r²SCAN predicts that Y2SiS (space group I41/amd, No. 141) (remark: metallic, and in good metals electrons carry most of the heat) has a Wiedemann–Franz estimate of the electron thermal conductivity in PBEsol at room temperature of 23 W m-1 K-1, a bulk modulus divided by modulus of rigidity of 1.44, a longitudinal acoustic velocity of 5.97 km s⁻¹, a transverse wave speed c_T of 3.59 km s⁻¹, an average elastic wave velocity v_m of 3.97 km s⁻¹, a Debye temperature θ_D of 414 K and a minimum lattice thermal conductivity of 0.90 W m-1 K-1. r²SCAN predicts that ScMg2Pd2 (space group C2/m) (remark: metallic, and in good metals electrons carry most of the heat) has a Wiedemann–Franz estimate of the electron thermal conductivity in PBEsol at room temperature of 42 W m-1 K-1, a bulk modulus divided by modulus of rigidity of 2.86, a longitudinal acoustic velocity of 4.75 km s⁻¹, a transverse wave speed c_T of 2.32 km s⁻¹, an average elastic wave velocity v_m of 2.61 km s⁻¹, a Debye temperature θ_D of 299 K and a minimum lattice thermal conductivity of 0.77 W m-1 K-1. r²SCAN predicts that Ti4N3 (space group Cmmm, No. 65) (remark: metallic, and in good metals electrons carry most of the heat) has an electronic thermal conductivity from the Wiedemann–Franz law at room temperature of 25 W m-1 K-1, a bulk modulus divided by modulus of rigidity of 1.88, a longitudinal acoustic velocity of 8.91 km s⁻¹, a transverse wave speed c_T of 4.97 km s⁻¹, an average elastic wave velocity v_m of 5.53 km s⁻¹, a Debye temperature θ_D of 747 K and a minimum lattice thermal conductivity of 2.2 W m-1 K-1. r²SCAN gives Zr2Al3 (space group P4/m) (remark: metallic, and in good metals electrons carry most of the heat) an electronic thermal conductivity from the Wiedemann–Franz law at room temperature of 22 W m-1 K-1, a bulk modulus divided by modulus of rigidity of 1.40, a longitudinal acoustic velocity of 6.65 km s⁻¹, a transverse wave speed c_T of 4.02 km s⁻¹, an average elastic wave velocity v_m of 4.44 km s⁻¹, a Debye temperature θ_D of 500 K and a minimum lattice thermal conductivity of 1.2 W m-1 K-1. r²SCAN gives IrPtGe2 (space group Pmc21, No. 26) (remark: metallic, and in good metals electrons carry most of the heat) an electronic thermal conductivity from the Wiedemann–Franz law at room temperature of 37 W m-1 K-1, a bulk modulus divided by modulus of rigidity of 2.16, a longitudinal acoustic velocity of 4.56 km s⁻¹, a transverse wave speed c_T of 2.44 km s⁻¹, an average elastic wave velocity v_m of 2.73 km s⁻¹, a Debye temperature θ_D of 323 K and a minimum lattice thermal conductivity of 0.83 W m-1 K-1. r²SCAN gives LaPd3Si (space group P4mm, No. 99) (remark: metallic, and in good metals electrons carry most of the heat) an electronic thermal conductivity from the Wiedemann–Franz law at room temperature of 20 W m-1 K-1, a bulk modulus divided by modulus of rigidity of 3.56, a longitudinal acoustic velocity of 4.41 km s⁻¹, a transverse wave speed c_T of 1.99 km s⁻¹, an average elastic wave velocity v_m of 2.25 km s⁻¹, a Debye temperature θ_D of 252 K and a minimum lattice thermal conductivity of 0.66 W m-1 K-1. r²SCAN predicts that Zr4RhGa (space group I422, No. 97) (remark: metallic, and in good metals electrons carry most of the heat) has an electronic thermal conductivity from the Wiedemann–Franz law at room temperature of 10 W m-1 K-1, a bulk modulus divided by modulus of rigidity of 3.30, a longitudinal acoustic velocity of 4.86 km s⁻¹, a transverse wave speed c_T of 2.26 km s⁻¹, an average elastic wave velocity v_m of 2.54 km s⁻¹, a Debye temperature θ_D of 279 K and a minimum lattice thermal conductivity of 0.71 W m-1 K-1. r²SCAN predicts that ScMgNiIr (space group F-43m, No. 216) (remark: metallic, and in good metals electrons carry most of the heat) has an electronic thermal conductivity from the Wiedemann–Franz law at room temperature of 96 W m-1 K-1, a bulk modulus divided by modulus of rigidity of 2.30, a longitudinal acoustic velocity of 4.91 km s⁻¹, a transverse wave speed c_T of 2.58 km s⁻¹, an average elastic wave velocity v_m of 2.88 km s⁻¹, a Debye temperature θ_D of 346 K and a minimum lattice thermal conductivity of 0.91 W m-1 K-1. r²SCAN predicts that Rh2CuAl3 (space group P4/mmm, No. 123) (remark: metallic, and in good metals electrons carry most of the heat) has an electronic thermal conductivity from the Wiedemann–Franz law at room temperature of 110 W m-1 K-1, a bulk modulus divided by modulus of rigidity of 1.84, a longitudinal acoustic velocity of 6.57 km s⁻¹, a transverse wave speed c_T of 3.69 km s⁻¹, an average elastic wave velocity v_m of 4.10 km s⁻¹, a Debye temperature θ_D of 518 K and a minimum lattice thermal conductivity of 1.4 W m-1 K-1. r²SCAN gives CuInSn (space group F-43m, No. 216) (remark: metallic, and in good metals electrons carry most of the heat) an electronic thermal conductivity from the Wiedemann–Franz law at room temperature of 92 W m-1 K-1, a bulk modulus divided by modulus of rigidity of 2.69, a longitudinal acoustic velocity of 3.75 km s⁻¹, a transverse wave speed c_T of 1.87 km s⁻¹, an average elastic wave velocity v_m of 2.10 km s⁻¹, a Debye temperature θ_D of 226 K and a minimum lattice thermal conductivity of 0.54 W m-1 K-1. r²SCAN predicts that Ni8Pd (space group I4/mmm) (remark: metallic, and in good metals electrons carry most of the heat) has a Wiedemann–Franz estimate of the electron thermal conductivity in PBEsol at room temperature of 350 W m-1 K-1, a bulk modulus divided by modulus of rigidity of 2.18, a longitudinal acoustic velocity of 5.99 km s⁻¹, a transverse wave speed c_T of 3.20 km s⁻¹, an average elastic wave velocity v_m of 3.57 km s⁻¹, a Debye temperature θ_D of 477 K and a minimum lattice thermal conductivity of 1.4 W m-1 K-1. r²SCAN gives Zr2Ta3W (space group R-3m, No. 166) (remark: metallic, and in good metals electrons carry most of the heat) an electronic thermal conductivity from the Wiedemann–Franz law at room temperature of 12 W m-1 K-1, a bulk modulus divided by modulus of rigidity of 3.80, a longitudinal acoustic velocity of 4.25 km s⁻¹, a transverse wave speed c_T of 1.88 km s⁻¹, an average elastic wave velocity v_m of 2.12 km s⁻¹, a Debye temperature θ_D of 233 K and a minimum lattice thermal conductivity of 0.61 W m-1 K-1. r²SCAN predicts that LaRu2AsP (space group I4mm, No. 107) (remark: metallic, and in good metals electrons carry most of the heat) has an electronic thermal conductivity from the Wiedemann–Franz law at room temperature of 13 W m-1 K-1, a bulk modulus divided by modulus of rigidity of 1.87, a longitudinal acoustic velocity of 5.01 km s⁻¹, a transverse wave speed c_T of 2.80 km s⁻¹, an average elastic wave velocity v_m of 3.12 km s⁻¹, a Debye temperature θ_D of 352 K and a minimum lattice thermal conductivity of 0.85 W m-1 K-1. r²SCAN gives La2Ir3Ga (space group R-3m, No. 166) (remark: metallic, and in good metals electrons carry most of the heat) an electronic thermal conductivity from the Wiedemann–Franz law at room temperature of 22 W m-1 K-1, a bulk modulus divided by modulus of rigidity of 3.22, a longitudinal acoustic velocity of 4.01 km s⁻¹, a transverse wave speed c_T of 1.88 km s⁻¹, an average elastic wave velocity v_m of 2.12 km s⁻¹, a Debye temperature θ_D of 236 K and a minimum lattice thermal conductivity of 0.60 W m-1 K-1. r²SCAN gives Zr3ZnAl2 (space group P4/mmm, No. 123) (remark: metallic, and in good metals electrons carry most of the heat) a Wiedemann–Franz estimate of the electron thermal conductivity in PBEsol at room temperature of 22 W m-1 K-1, a bulk modulus divided by modulus of rigidity of 2.55, a longitudinal acoustic velocity of 5.35 km s⁻¹, a transverse wave speed c_T of 2.71 km s⁻¹, an average elastic wave velocity v_m of 3.04 km s⁻¹, a Debye temperature θ_D of 340 K and a minimum lattice thermal conductivity of 0.84 W m-1 K-1. r²SCAN gives Hf3GaC2 (space group P63/mmc, No. 194) (remark: metallic, and in good metals electrons carry most of the heat) an electronic thermal conductivity from the Wiedemann–Franz law at room temperature of 35 W m-1 K-1, a bulk modulus divided by modulus of rigidity of 1.31, a longitudinal acoustic velocity of 5.43 km s⁻¹, a transverse wave speed c_T of 3.34 km s⁻¹, an average elastic wave velocity v_m of 3.69 km s⁻¹, a Debye temperature θ_D of 445 K and a minimum lattice thermal conductivity of 1.1 W m-1 K-1.